Calculated properties

When Ba2 Cd1 O3 in #15 is calculated with LDA (remark: doubtful: it includes the strain energy of another functional's geometry), the energy of formation is -2.31 eV per atom.

We ran HSE06 on Cu2 Mg1 Se1 Si1 Te3 in #8 and found that its energy of formation is -0.47 eV per atom.

When Zr3Sc3Ru2Pt4 in I4/mmm is calculated with r2SCAN+D3(BJ)+SOC, the energy of formation is -1.02 eV per atom.

We ran r2SCAN on Cl3 Cs2 I3 Te1 in #42 and found that its energy of formation is -1.29 eV per atom.